| compound | symmetry | system | theory | result |
|---|---|---|---|---|
| TaNbN2 | P321 | As substituting for N (next to 2 Nb and 3 Ta), 1 in 18 | HSE06 hybrid DFT | electronic DOS in a window of about ±0.4 eV centered on the Fermi energy 0.110 states/eV per atom |
| Y₆Ga₂Al intermetallic | P6̄2m | neutral Y-site vacancy (VY) (12-fold site), simulation box of 27 atoms | DFT (PBEsol) | electronic DOS in a window of about ±0.4 eV centered on the Fermi energy 1.226 states/eV per atom |
| Y₂ZrPd₉ intermetallic | P4/mmm | In at the Pd position (InPd) (site 4 of 4), substituted fraction x = 1/18 | v2-sregTM | electronic DOS in a window of about ±0.4 eV centered on the Fermi energy 0.201 states/eV per atom |
| TaVPd₆ intermetallic | P4/mmm | Ti at the vanadium position (Ti_V), substituted fraction x = 1/4 | HSEsol | electronic DOS in a window of about ±0.4 eV centered on the Fermi energy 0.303 states/eV per atom; total magnetic moment per cell 7.804 Bohr magnetons; max. atomic spin moment m_s 2.365 Bohr magnetons |
| ordered Ge₀.₅Si₅.₅C | Cm | neutral Si-site vacancy (VSi) (site 11 of 11), simulation box of 28 atoms | HSE06 hybrid DFT | electronic DOS in a window of about ±0.4 eV centered on the Fermi energy 0.088 states/eV per atom |
| niobium trisulfide-I | P1̄ | Cd at the Nb position (CdNb) (site 1 of 2), substituted fraction x = 1/8 | rVV10 | electronic DOS in a window of about ±0.4 eV centered on the Fermi energy 0.238 states/eV per atom |
| Nb6NiAu | Pm-3 | Pt substituting for Ni, 1 in 4 | r2SCAN meta-GGA | electronic DOS in a window of about ±0.4 eV centered on the Fermi energy 1.104 states/eV per atom |
| MgYAgCu intermetallic | F4̄3m | neutral Mg-site vacancy (VMg), simulation box of 32 atoms | HSE03 | electronic DOS in a window of about ±0.4 eV centered on the Fermi energy 0.603 states/eV per atom |